Simulation summary

crystal, space group, system, theory, remark, total magnetic moment per atom [μ_B/atom], experiment
MnAuO2, C2/m, -, GGA-PBEsol, not the ground state, 0.99, -
SnCo2Sc, Fm-3m, -, GGA-PBEsol, -, 0.26, saturation moment per atom 0.255 μB (at 4.2 or 5 K)
AgCu2Ru3, P3m1, with the lattice vectors of Ru3Ir2Ag, MGGAC, -, 0.36, -
NiAuFe, I4mm, -, r²SCAN, -, 1.27, -
Ag4Y6CeLa, I4/mmm, -, LDA, -, 0.00, -
InPd2Gd, Fm-3m, under biaxial strain of +1% in the (001) plane, r²SCAN, -, 1.83, -
Zn3MnBa4Ge4, I-42m, -, r²SCAN, -, 0.39, -
Cr3Si-type AuV3, -, with the lattice vectors of V3Ga, HSE, -, 0.60, -
GaPrSe2, Pm, -, r²SCAN, -, 0.51, -
AuTiZr2N, P4/mmm, with the lattice vectors of Zr2VAuN, AM05, -, 0.08, -
Zr2CoIr3In2, C222, +3% biaxial strain in the (010) plane, optB88-vdW+SOC, -, 0.10, -
Zn3Ag3Pd2CoSc3, Imm2, -, HSE, -, 0.11, -
VNbF6, I4/mmm, under biaxial strain of +1.5% in the (001) plane, v2-sregTM, -, 0.00, -
TbGeBi, Cmcm, -, r²SCAN, -, 1.98, -
B2 MnNi, -, "ε_[110] = -0.8%, uniaxial", r²SCAN, -, 2.41, -
Mn2CaP2, P-3m1, -, HSE, -, 2.00, -
Cu3Ti, Pm-3m, -, optB88-vdW, -, 0.31, -
Cs2PuCl6, P-3m1, +1.6% biaxial strain in the (11-20) plane, HSE, -, 0.44, -
SnVO4, Cmmm, -, r²SCAN, -, 0.17, -
MnIrZrMg, F-43m, -, AM05, -, 0.85, -
Ni7Co, Fm-3m, -, r²SCAN, -, 0.89, -
CuCrO2, Cmcm, -3% uniaxial strain along [100], LDA, -, 0.00, -
theta-manganese mononitride, I4/mmm, "+2.4% (001) biaxial strain, out-of-plane dimension fixed", SCAN, -, 0.00, -
GaCo2La, R-3m, -, TPSS, -, 0.57, -